DFT results

formula & symmetry & system & functional & remark & result \\
\hline
wurtzite indium(III) nitride & P63mc, #186 & +2.4% biaxial (0001) strain at constant perpendicular cell length & DFT (PBEsol) & - & average nearest-neighbor distance ⟨d_NN⟩ 2.188 Å; min. In–1NN distance 2.188 Å; first-shell In bond distance (max.) 2.191 Å \\
MoAl2 & P6/mmm, #191 & - & MACE-MPA-0 (machine-learned potential) & - & lowest zone-center optical phonon frequency (negative if imaginary) -28.04 1/cm \\
TiSi2C3 & I-4m2, #119 & - & DFT (PBEsol) & - & lattice parameter along the a axis 3.144 Å; lattice parameter c 13.58 Å; theoretical density 3.465 g/cm³; average nearest-neighbor distance ⟨d_NN⟩ 1.914 Å; min. Si–1NN distance 1.890 Å; first-shell Si bond distance (max.) 1.912 Å \\
α-NiS & P63/mmc & - & RPBE & doubtful & mean Fermi velocity ⟨v_F⟩ 3.395 10⁵ m/s \\
TaW2N3 & P-6m2, #187 & - & DFT-LDA & - & density of states within about 0.2 eV of the Fermi energy 0.411 states/eV per atom \\
Sb2GaP2As & I-4m2, #119 & - & DFT (PBEsol) & - & formation energy from the elements 0.15 eV/atom \\
InGaP2 & P3m1, #156 & under uniaxial strain of +3.6% in the [0001] direction & PET-OMAD-S (machine-learned potential) & - & V/N 23.2 Å3/atom \\
ScIn2AlN4 & Cmmm, #65 & - & DFT-LDA & - & electron effective mass m* 0.25 m_e \\